Calculations on an ordered monolayer of the thiol C6H6S (R-SH → RS* + H*, R = phenyl, H* on a surface anion) on pristine (10$\bar{1}$0) surface of wurtzite ZnO with BEEF-vdW on rev-vdW-DF2 geometries (remark: not checked against measurements; a small difference, which magnifies errors) yield a differential reaction energy per molecule from 2.39 to 2.98 molecules/nm² (negative = favorable) of -2.5 eV and a differential reaction energy per molecule from 2.98 to 3.98 molecules/nm² (negative = favorable) of -1.4 eV.
Calculations on one Ar atom in non-crystalline GeO$_2$ (energetically preferred site in one glass model, centered 3.25 Å from the nearest atom of the unperturbed network, closest approach Ar–O at 3.29 Å) with rev-vdW-DF2 on r²SCAN+rVV10 geometries (remark: not checked against measurements; a learned potential made the glass) yield an E(host + dissolved gas) − E(host) − E(free gas) of -0.25 eV.
With LAK on r²SCAN geometries, we obtain for an O atom (bonded to 2 In and 1 Ga; 3.30 Å from the defect) (the lower in coupling of 2 such) at an O vacancy (charge 0; the missing O was bonded to 2 In and 1 Ga; nearest metals In at 1.5 Å, Ga at 1.7 Å, Zn at 2.5 Å, In at 2.7 Å and Ga at 3.0 Å) in a-InGaZnO$_4$ at a low density of 4.75 g/cm³ (remark: such values missed their lab check; a learned potential made the glass; includes a lasting rearrangement of the glass) a nuclear quadrupole coupling constant C_Q of ¹⁷O of 4.06 MHz.
With r²SCAN+rVV10 on rescaled r²SCAN geometries, we obtain for S trapped at a vacancy of Al in NbAl3 (I4/mmm) (the lowest of the inequivalent Al sites, S next to 4 Nb and 8 Al, including the vacancy's formation, S taken from H2S with release of H2, removed Al referred to the pure element) (remark: not checked against measurements) a solution energy E$_{sol}$ excluding zero-point energy of 1.85 eV and an impurity solution energy after r2SCAN zero-point correction of 1.76 eV.
Calculations on an O vacancy holding one H in amorphous In-Hf oxide (In:Hf = 5:1) (mean over 3 sites with 3 In around the site, Fermi level at the conduction band minimum, against ½O2 and ½H2) with HSE06 (remark: a learned potential made the glass; not checked against measurements) yield an energy required to form the defect in charge state +1 of 2.69 eV.
Calculations on a Cr adatom on Pd(111) with PBEsol yield a nearest-neighbour distance to Pd at the saddle point for the most facile hop of 2.36 Å, an adatom z coordinate at the saddle point of the easiest hop, with the clean surface's topmost atom at z = 0 of 1.77 Å, a Bader charge at the transition state of the lowest-barrier hop of 0.76 e and an abs(μ$_{spin}$) on the adatom (Hirshfeld, easiest-hop saddle) of 3.80 μ_B.
Calculations on the reaction Pt(CH3)3(Cp)* → Pt(CH3)2(Cp)* + CH3* on Si-terminated PtSi(011) (axes b < a < c) precovered with 5.7 Cl per nm² (periodic surface cell of 1.58 square nanometres) with harmonic transition-state theory on RPBE//rev-vdW-DF2 (remark: the surface itself rearranges; may be too fast, as any rise to the separated fragments isn't counted; the reactant is unbound in this method, so this means little) yield a log₁₀ of the forward rate constant k$_f$ (s⁻¹) at 200 °C of -6.1, a log₁₀ of the forward rate constant k$_f$ (s⁻¹) at 300 °C of -3.1 and a log₁₀ of the forward rate constant k$_f$ (s⁻¹) at 400 °C of -0.9.
Calculations on the etch step ClF3(g) → ClF2 (on 1 As and 1 In) + F (on 1 In) (ClF3 breaking its Cl-F bond) on bare InAs(110) (1.57 nm² cell) with rev-vdW-DF2//r²SCAN+rVV10 (remark: not checked against measurements) yield an energy of the product state with respect to the non-interacting reactants of -3.70 eV.